Simulation summary

formula & symmetry & theory & result \\
\hline
C$_{16}$H$_{12}$N$_{2}$OS & P-1 & r2SCAN+rVV10 & quadrupole coupling size (S) 39.9 MHz; highest NQR line (S) 21.9 MHz \\
MoPd$_{6}$Cu & P4/mmm & DFT (r2SCAN) & quadrupole coupling size (Cu) 6.45 MHz; highest NQR line (Cu) 3.22 MHz \\
CsK$_{2}$LaI$_{6}$ & R3 & r2SCAN+rVV10 & quadrupole coupling size (La) 10.6 MHz; highest NQR line (La) 2.27 MHz \\
Ba2Pd6GeB & R-3m & DFT (r2SCAN) & quadrupole coupling size (Pd) 110 MHz; highest NQR line (Pd) 32.5 MHz; field gradient Vzz (Ge) -11.9 ×10²¹ V/m²; field gradient's asymmetry (Ge) 0.00; quadrupole coupling size (Ge) 56.6 MHz; highest NQR line (Ge) 9.43 MHz \\
C$_{10}$H$_{14}$CrN$_{2}$NaO$_{8}$ & C2/c & r2SCAN+rVV10 & quadrupole coupling size (Cr) 8.06 MHz; highest NQR line (Cr) 4.39 MHz; field gradient Vzz (N) -7.85 ×10²¹ V/m²; field gradient's asymmetry (N) 0.08; quadrupole coupling size (N) 3.88 MHz; highest NQR line (N) 2.99 MHz \\
Ca$_{2}$CoO$_{4}$ & Immm & r2SCAN+U & quadrupole coupling size (Co) 120 MHz; highest NQR line (Co) 24.5 MHz \\
Li$_{2}$TaVS$_{4}$ & P-6m2 & DFT (r2SCAN) & quadrupole coupling size (Ta) 477 MHz; highest NQR line (Ta) 102 MHz; field gradient Vzz (V) 3.38 ×10²¹ V/m²; field gradient's asymmetry (V) 0.63; quadrupole coupling size (V) 4.25 MHz; highest NQR line (V) 0.874 MHz \\
Ba2Pd2Ga3 & C2/m & DFT (r2SCAN) & quadrupole coupling size (Pd) 144 MHz; highest NQR line (Pd) 40.6 MHz \\
Ta6NbRu & I4/mmm & DFT (r2SCAN) & quadrupole coupling size (Ru) 29.8 MHz; highest NQR line (Ru) 8.94 MHz \\
KV$_{2}$SbO$_{8}$ & C2/m & DFT (r2SCAN) & quadrupole coupling size (V) 3.24 MHz; highest NQR line (V) 0.649 MHz; field gradient Vzz (Sb) -1.82 ×10²¹ V/m²; field gradient's asymmetry (Sb) 0.70; quadrupole coupling size (Sb) 23.9 MHz; highest NQR line (Sb) 6.64 MHz \\
BaCaCu & Cmcm & DFT (r2SCAN) & quadrupole coupling size (Ca) 1.83 MHz; highest NQR line (Ca) 0.383 MHz; field gradient Vzz (Cu) -3.05 ×10²¹ V/m²; field gradient's asymmetry (Cu) 0.67; quadrupole coupling size (Cu) 16.2 MHz; highest NQR line (Cu) 8.69 MHz \\
Mg2Hf3Zr2 & Cmmm & DFT (r2SCAN) & quadrupole coupling size (Zr) 6.35 MHz; highest NQR line (Zr) 1.87 MHz \\
Mg$_{2}$ZnAl & Amm2 & DFT (r2SCAN) & quadrupole coupling size (Al) 7.31 MHz; highest NQR line (Al) 2.16 MHz \\
K$_{4}$MgH$_{6}$ & P4/mnc & DFT (r2SCAN) & quadrupole coupling size (Mg) 7.78 MHz; highest NQR line (Mg) 2.33 MHz \\
TaW$_{2}$Mo & Pmmm & DFT (r2SCAN) & quadrupole coupling size (Mo) 0.991 MHz; highest NQR line (Mo) 0.266 MHz \\
ZrV & P4/nmm & DFT (r2SCAN) & quadrupole coupling size (V) 1.53 MHz; highest NQR line (V) 0.327 MHz \\
Ba2CoInO5 & P21 & r2SCAN+U & quadrupole coupling size (In) 142 MHz; highest NQR line (In) 23.5 MHz \\
HfTiCAs & P63mc & DFT (r2SCAN) & quadrupole coupling size (Ti) 5.46 MHz; highest NQR line (Ti) 1.17 MHz; field gradient Vzz (C) 0.19 ×10²¹ V/m²; field gradient's asymmetry (C) 0.00; field gradient Vzz (As) -5.00 ×10²¹ V/m²; field gradient's asymmetry (As) 0.00 \\
Na$_{3}$LiBe$_{2}$H$_{8}$ & P-3m1 & DFT (r2SCAN) & quadrupole coupling size (Be) 0.363 MHz; highest NQR line (Be) 0.182 MHz \\
SrNiSi & Pnma & DFT (r2SCAN) & quadrupole coupling size (Ni) 12.4 MHz; highest NQR line (Ni) 6.71 MHz; field gradient Vzz (Si) -4.93 ×10²¹ V/m²; field gradient's asymmetry (Si) 0.81 \\
NiAsP & Pmn2$_{1}$ & DFT (r2SCAN) & quadrupole coupling size (As) 42.0 MHz; highest NQR line (As) 21.0 MHz; field gradient Vzz (P) 3.50 ×10²¹ V/m²; field gradient's asymmetry (P) 0.04 \\
Sr$_{2}$ScWO$_{6}$ & P-1 & r2SCAN+U & quadrupole coupling size (Sc) 9.23 MHz; highest NQR line (Sc) 1.94 MHz; field gradient Vzz (W) 8.81 ×10²¹ V/m²; field gradient's asymmetry (W) 0.37 \\
Hf2InB & R-3m & DFT (r2SCAN) & quadrupole coupling size (In) 525 MHz; highest NQR line (In) 87.5 MHz; field gradient Vzz (B) 0.14 ×10²¹ V/m²; field gradient's asymmetry (B) 0.00; quadrupole coupling size (B) 0.139 MHz; highest NQR line (B) 0.069 MHz \\
Rb2NaAsCl6 & I4/m, #87 & r2SCAN+rVV10 & quadrupole coupling size (Na) 0.658 MHz; highest NQR line (Na) 0.329 MHz; field gradient Vzz (As) 0.65 ×10²¹ V/m²; field gradient's asymmetry (As) 0.00; quadrupole coupling size (As) 4.92 MHz; highest NQR line (As) 2.46 MHz \\
LaPd$_{9}$Bi$_{2}$ & P4/mmm & DFT (r2SCAN) & quadrupole coupling size (Bi) 40.8 MHz; highest NQR line (Bi) 6.80 MHz \\
Ta$_{4}$CoAs & I422 & DFT (r2SCAN) & quadrupole coupling size (Co) 76.0 MHz; highest NQR line (Co) 16.3 MHz; field gradient Vzz (As) 5.00 ×10²¹ V/m²; field gradient's asymmetry (As) 0.00; quadrupole coupling size (As) 37.6 MHz; highest NQR line (As) 18.8 MHz \\
Ba$_{3}$Mn$_{2}$TaO$_{9}$ & C2/m & r2SCAN+U & quadrupole coupling size (Ta) 1425 MHz; highest NQR line (Ta) 305 MHz \\
V$_{3}$SIBr$_{6}$ & Cm & r2SCAN+U+rVV10 & quadrupole coupling size (I) 57.1 MHz; highest NQR line (I) 16.2 MHz \\
Ba$_{2}$GaBi$_{4}$ & I4/mmm & r2SCAN+rVV10 & quadrupole coupling size (Ga) 15.1 MHz; highest NQR line (Ga) 7.55 MHz; field gradient Vzz (Bi) -80.1 ×10²¹ V/m²; field gradient's asymmetry (Bi) 0.51; quadrupole coupling size (Bi) 818 MHz; highest NQR line (Bi) 133 MHz \\
La$_{4}$Cu$_{2}$N & C2/m & DFT (r2SCAN) & quadrupole coupling size (N) 0.177 MHz; highest NQR line (N) 0.145 MHz \\
Sr$_{2}$Ni$_{4}$InGe$_{3}$ & P-4m2 & DFT (r2SCAN) & quadrupole coupling size (In) 132 MHz; highest NQR line (In) 22.0 MHz \\
SrRuF5 & C2/c, #15 & DFT (r2SCAN) & quadrupole coupling size (Ru) 185 MHz; highest NQR line (Ru) 51.5 MHz \\